SnPo (F-43m) by PBEsol+SOC -> formation energy 0.18 eV per atom
rhombohedral Pb2Zn5S4Se3 (R3m, No. 160) by PET-MAD-S 1.6 (machine-learned potential) -> formation energy -0.77 eV per atom
orthorhombic Pb2Mg6Se4Te3S (Fmm2, No. 42) by DFT-HSE06 -> formation energy -1.01 eV per atom
1T-NbS2 (P-3m1, No. 164) by HSE06+D3(BJ) -> formation energy -1.22 eV per atom [experimental value: NbS2 (phase not stated): formation enthalpy = -356 kJ/mol (298.15 K)]
orthorhombic CaHfN2 (Pmmn, No. 59) by RPA@r2SCAN -> formation energy -1.47 eV per atom
cubic RuIr2Ge (Fm-3m, No. 225) by PET-OMat-S (machine-learned potential) -> formation energy 0.37 eV per atom
NaLi2LaP2 (P-3m1) by DFT (LDA) (remark: doubtful: it includes the strain energy of another functional's geometry) -> formation energy -0.97 eV per atom
trigonal Ru3Pt2Ni (P3m1, No. 156) by SevenNet-l3i5 (machine-learned potential) -> formation energy 0.11 eV per atom
orthorhombic TiC (Cmmm, No. 65) by MS2 (remark: doubtful: it includes the strain energy of another functional's geometry) -> formation energy -0.14 eV per atom [experimental value: TiC (NaCl type, Fm-3m): formation enthalpy = -184.6 kJ/mol, or -0.9566 eV/atom (293 K)]
rhombohedral Ge13Sn3 (R3m, No. 160) by DFT-r2SCAN -> formation energy 0.04 eV per atom
cubic Mo3Ag (Pm-3n, No. 223) by LAK (remark: doubtful: it includes the strain energy of another functional's geometry) -> formation energy 0.56 eV per atom
rhombohedral LaInSeTe (R3m, No. 160) by TPSS -> formation energy -1.23 eV per atom
trigonal Hf3PtSe7Te (P3m1, No. 156) by DFT-HSE06 (remark: doubtful: it includes the strain energy of another functional's geometry) -> formation energy -1.26 eV per atom
monoclinic La6BiSbS6 (Cm, No. 8) by DFT-PBEsol -> formation energy -1.82 eV per atom
tetragonal RbKBa2P2 (P-4m2, No. 115) by DFT-r2SCAN -> formation energy -0.84 eV per atom
monoclinic HfSn2ZrS8 (C2/m, No. 12) by LAK (remark: doubtful: it includes the strain energy of another functional's geometry) -> formation energy -1.12 eV per atom
triclinic C5H8BrIN2OS (P-1, No. 2) by SevenNet-l3i5+D3(BJ) (machine-learned potential) -> formation energy -0.32 eV per atom
orthorhombic AgCu4Mg3Zn (Fmm2, No. 42) by PET-MAD-S 1.6 (machine-learned potential) -> formation energy -0.04 eV per atom
trigonal SrRh2S6 (P-31m, No. 162) by DFT-PBEsol -> formation energy -0.61 eV per atom
orthorhombic CaPtAl2 (Cmcm, No. 63) by DFT-PBEsol -> formation energy -0.86 eV per atom
orthorhombic LaIrPb2 (Cmcm, No. 63) by r2SCAN+SOC (remark: doubtful: it includes the strain energy of another functional's geometry) -> formation energy -0.42 eV per atom
orthorhombic Co4PtFe (Pmm2, No. 25) by DFT-PBEsol -> formation energy -0.02 eV per atom
trigonal MoSn2S4Se2 (P-3m1, No. 164) by DFT (LDA) (remark: doubtful: it includes the strain energy of another functional's geometry) -> formation energy -0.43 eV per atom
monoclinic MnHgBr2 (C2/m, No. 12) by DFT-PBEsol -> formation energy -0.55 eV per atom